Computed values

CsTlZnCl4 (P21/m)
functional: r²SCAN+rVV10
calculated E_g^dir: 4.24 eV
calculated fundamental gap including spin–orbit effects: 3.86 eV

LiGaPaBr6 (P-31c)
functional: HSE06
calculated E_g^dir: 3.29 eV